Simulation summary

Compound, Symmetry, System, Functional, Remark, Result
B1 CrN, -, "silicon atom occupying a chromium lattice site, 1 of 16 replaced", DFT (LDA), not the ground state, "near-Fermi-level density of states (DOS, window half-width ≈ 0.4 eV) 1.042 states/eV per atom; spin polarization near the Fermi level 37.79 %; highest spin moment of any atom 1.559 Bohr magnetons"
BaCaMg, I4mm, "neutral calcium monovacancy, 27-atom supercell", DFT-HSE06, -, "near-Fermi-level density of states (DOS, window half-width ≈ 0.4 eV) 0.949 states/eV per atom"
Au3Cu7, P-1, -, DFT-r2SCAN, -, "near-Fermi-level density of states (DOS, window half-width ≈ 0.4 eV) 0.277 states/eV per atom"
TaWMo2Se8, Imm2, "Ga substituting for Mo, 1 in 4", r2SCAN+D3(BJ)-ATM, "doubtful: the cells may differ in a second way, such as a distortion that only some of them made, so their differences needn't come from the stated change", "near-Fermi-level density of states (DOS, window half-width ≈ 0.4 eV) 0.431 states/eV per atom"
Au4Cu3In, C2/m, "neutral antisite copper on the gold sublattice, 32-atom supercell", DFT-HSE06, -, "near-Fermi-level density of states (DOS, window half-width ≈ 0.4 eV) 0.239 states/eV per atom"
Cu10SrZr, Pmmm, "silver atom occupying a copper lattice site (site 2 of 5), 1 of 20 replaced", HSE12, -, "near-Fermi-level density of states (DOS, window half-width ≈ 0.4 eV) 0.366 states/eV per atom"
Hf2Ta3Nb3C8, C2/m, -, BLYP, -, "near-Fermi-level density of states (DOS, window half-width ≈ 0.4 eV) 0.331 states/eV per atom"
Ba2InO6Re, Fm-3m, "lead atom occupying an indium lattice site, 1 of 4 replaced", DFT-PBEsol, -, "near-Fermi-level density of states (DOS, window half-width ≈ 0.4 eV) 0.349 states/eV per atom; spin polarization near the Fermi level 72.93 %; net μ_spin per cell 7 Bohr magnetons; highest spin moment of any atom 1.236 Bohr magnetons"
Cu2GeTi, P4/mmm, "neutral boron interstitial, 32-atom supercell", DFT-r2SCAN, -, "near-Fermi-level density of states (DOS, window half-width ≈ 0.4 eV) 0.462 states/eV per atom"
Ca2RhPt3Sn4, P-4m2, "neutral Pt vacancy (4-fold site), 30-atom cell", HISS, -, "near-Fermi-level density of states (DOS, window half-width ≈ 0.4 eV) 0.334 states/eV per atom"
B6Rh8Sr3, Fmmm, "neutral rhodium monovacancy (site 2 of 3), 34-atom supercell", DFT-HSE06, -, "near-Fermi-level density of states (DOS, window half-width ≈ 0.4 eV) 0.194 states/eV per atom"
LaMgSb2, P4/nmm, "neutral antimony monovacancy (4-fold site), 32-atom supercell", SCAN+rVV10, -, "near-Fermi-level density of states (DOS, window half-width ≈ 0.4 eV) 0.441 states/eV per atom"